β-silicon nitride, nearest-neighbor Mg_Si–P_Si pair, charge +1, spin 1, about C1 symmetry, nucleus: N with 2 Si at 1.72 to 1.74 Å and 1 Mg at 1.98 Å, 3.17 Å from the atom with the most spin
functional: r2SCAN on HSE06 geometries
quadrupolar coupling constant CQ for nitrogen-14: 3.06 MHz
Voronoi atomic spin population ρ: 0.509 electrons

cubic yttrium oxide (space group Ia-3, no. 206), nearest-neighbor N_O–V_O pair, charge +2, spin 1/2, about C1 symmetry, nucleus: N with 4 Y at 2.21 to 2.89 Å, part of the defect and with the most spin
functional: r2SCAN on HSE06 geometries
quadrupolar coupling constant CQ for nitrogen-14: 5.96 MHz
Voronoi atomic spin population ρ: 0.853 electrons

monoclinic hafnium oxide, nearest-neighbor Ta_Hf–N_i pair, charge -3, spin 1/2, about C1 symmetry, nucleus: N with 1 Ta at 2.10 Å, 3 Hf at 2.12 to 2.23 Å and 1 O at 2.38 Å, part of the defect, 2.1 Å from the atom with the most spin
functional: DD-PBE0 on HSE06 geometries
remark: the sign means little, as η is near 1
quadrupolar coupling constant CQ for nitrogen-14: -0.63 MHz

HZO (space group Pc, no. 7), nearest-neighbor F_O–N_O pair, polar orthorhombic phase, Hf and Zr in alternate (001) planes, charge +1, spin 1/2, on the O site with 1 Hf and 2 Zr at a mean 2.11 Å and the O site with 2 Hf and 1 Zr at a mean 2.11 Å, about C1 symmetry, nucleus: N with 2 Hf at 2.11 to 2.17 Å and 1 Zr at 2.22 Å, part of the defect and with the most spin
functional: r2SCAN on HSE06 geometries
remark: this charge is never the stable one
quadrupolar coupling constant CQ for nitrogen-14: 5.76 MHz
Voronoi atomic spin population ρ: 0.827 electrons